Computed values

Task: estimate the DFT-r2SCAN result for monoclinic manganese iron antimonide (Mn$_{4}$FeSb$_{5}$) [C2/c].
Answer: net magnetic moment 1.73 μB/atom

Task: estimate the DFT-r2SCAN result for Co2PO4 [I-42d].
Answer: net magnetic moment 0.71 μB/atom

Q: What does DFT-PBE give for orthorhombic cesium magnesium titanium selenide (Cs$_{2}$MgTiSe$_{4}$) [Fddd]?
A: The net magnetic moment is 0.00 μB/atom.

Task: estimate the DFT-r2SCAN result for hexagonal Zr$_{3}$Sc$_{3}$N$_{2}$S$_{4}$ [P$\bar{6}$m2] (remark: the magnetic order is undecided).
Answer: net magnetic moment 0.00 μB/atom

Q: What does DFT-r2SCAN give for tetragonal Mg$_{4}$Cs$_{2}$SiSb$_{2}$ [I4/mmm]?
A: The net magnetic moment is 0.00 μB/atom.

Q: What does r2SCAN+rVV10 give for monoclinic CsAgN$_{2}$O$_{6}$ [C2/m]?
A: The net magnetic moment is 0.00 μB/atom.

Q: What does r2SCAN+rVV10 give for hexagonal Nb$_{3}$K$_{3}$Si$_{2}$O$_{13}$ [P$\bar{6}$2m]?
A: The net magnetic moment is 0.00 μB/atom.

Task: estimate the DFT-r2SCAN result for Ni5Be4P [C2/m].
Answer: net magnetic moment 0.00 μB/atom

Task: estimate the HSEsol result for WBr2Cl4 [P-1].
Answer: net magnetic moment 0.00 μB/atom

Q: What does DFT-PBE give for half-Heusler SnPtTh?
A: The net magnetic moment is 0.00 μB/atom.

Task: estimate the DFT-r2SCAN result for Mn7VO12 [F-43m].
Answer: net magnetic moment 1.50 μB/atom

Task: estimate the DFT-r2SCAN result for monoclinic ZnN$_{6}$ [C2].
Answer: net magnetic moment 0.00 μB/atom

Q: What does DFT-r2SCAN give for monoclinic strontium calcium ruthenium arsenide (SrCaRu$_{4}$As$_{4}$) [C2/m]?
A: The net magnetic moment is 0.00 μB/atom.

Task: estimate the DFT-r2SCAN result for BaRh2PbSb [I4mm].
Answer: net magnetic moment 0.00 μB/atom

Q: What does r2SCAN+rVV10 give for tetragonal PaAsTe [I4/mmm]?
A: The net magnetic moment is 0.00 μB/atom.

Q: What does DFT-r2SCAN give for rhombohedral intermetallic Ti$_{2}$Nb$_{7}$Cu [R$\bar{3}$m] (remark: the magnetic order is undecided)?
A: The net magnetic moment is 0.00 μB/atom.